First-principles data

SrVNiAs₂ (I4̄m2, no. 119) by r2SCAN meta-GGA -> ΔEf -0.84 eV/atom
Ca₂AgAu (Amm2, no. 38) by r2SCAN meta-GGA -> calculated energy gap including spin-orbit interaction 0.00 eV